Calculated properties

We ran r2SCAN meta-GGA on Mg2IrZn6 (P42/mnm) and found that its mean Bader basin volume (Mg) is 5.4 Å³, its mean Bader basin volume (Ir) is 24.5 Å³ and its mean Bader basin volume (Zn) is 16.2 Å³.

We ran r2SCAN meta-GGA on NaY(CN2)2 (Pbcn) and found that its electrons per atom (filled shells, Y 4d) is 1.3, its band centre from the valence band top (filled shells, Y 4d) is -3.68 eV, its electrons per atom (filled shells, C 2p) is 1.9, its band centre from the valence band top (filled shells, C 2p) is -4.50 eV, its electrons per atom (filled shells, N 2p) is 4.0 and its band centre from the valence band top (filled shells, N 2p) is -2.94 eV.

We ran r2SCAN meta-GGA on Ca5Al2Sn (I4/mcm) and found that its mean Bader charge (Ca) is 1.29 e, its mean Bader charge (Al) is -1.89 e and its mean Bader charge (Sn) is -2.69 e.

We ran r2SCAN meta-GGA on Hf3Zr3Al2 (R32) and found that its cohesive energy with spin-orbit coupling is 5.45 eV/atom.

We ran r²SCAN+rVV10 on PtO2 (R-3m) and found that its hole mass (in the ab plane) is 4.0 m_e and its hole mass (along c) is 4.8 m_e.

We ran r²SCAN shifted to the HSE06 gap + SOC on LiPb2YSe4 (P2/m) and found that its refractive index at long wavelengths is 3.13, its electronic permittivity is 9.77, its refractive index at 589 nm is 3.73, its birefringence at long wavelengths is 0.151, its birefringence at 589 nm is 0.297 and its onset of direct absorption at 1 per μm is 1.43 eV.

When Mn23C6 (Fm-3m) is calculated with r2SCAN meta-GGA, the plasma frequency is 1.34 eV, the rms Fermi velocity is 1.37 ×10⁵ m/s, the resistivity times mean free path is 39.8 ×10⁻¹⁶ Ω m² and the spin polarisation of current is -32 %.

When La4PTe3 (Cmmm) is calculated with r²SCAN+rVV10, the band centre from the Fermi level (filled shells, Te 5s) is -12.01 eV, the electrons per atom (filled shells, Te 5p) is 4.4 and the band centre from the Fermi level (filled shells, Te 5p) is -3.77 eV.

When Zr4Ta3 (P6/mmm) is calculated with r2SCAN meta-GGA, the formation energy is 0.11 eV/atom.

We ran r²SCAN shifted to the HSE06 gap on LaBO3 (R3m) and found that its onset of direct absorption at 1 per μm is 6.47 eV, its calculated onset above band gap is 0.75 eV, its onset of direct absorption at 10 per μm is 6.89 eV, its direct absorption at 589 nm is 0.00 per μm and its efficiency of an ideal solar cell 0.5 μm thick by direct absorption is 0.0 %.

We ran r2SCAN meta-GGA on DyCu2Ge2 (I4/mmm) and found that its shear modulus is 61.9 GPa, its Young's modulus is 157 GPa, its Poisson ratio is 0.27, its density is 8.72 g/cm³, its hydrostatic bulk modulus is 113 GPa and its universal anisotropy index is 0.09.

We ran r²SCAN+rVV10 on FrSH (I4/m) and found that its formation energy is -0.93 eV/atom.

We ran r²SCAN+U+rVV10 on Na2CeMnCl8 (P2/m) and found that its mean Bader charge (Na) is 0.88 e, its mean Bader charge (Ce) is 2.22 e, its mean Bader charge (Mn) is 1.47 e and its mean Bader charge (Cl) is -0.68 e.

We ran r2SCAN meta-GGA on FeAl12 (Im-3) and found that its formation energy is -0.05 eV/atom.

When Na2ZrSiO5 (P21/c) is calculated with r²SCAN shifted to the HSE06 gap, the refractive index at long wavelengths is 1.73, the electronic permittivity is 3.00, the refractive index at 589 nm is 1.76, the birefringence at long wavelengths is 0.031, the birefringence at 589 nm is 0.035 and the Abbe number is 42. Experimentally, Na2ZrSiO5 (phase not stated) has a refractive index of 1.741 (at 589 nm, least principal value).

When La3IrIn5 (P-62m) is calculated with r2SCAN meta-GGA, the reflectance (450 nm) is 53 %, the reflectance (550 nm) is 52 %, the reflectance (633 nm) is 52 % and the reflectance (650 nm) is 51 %.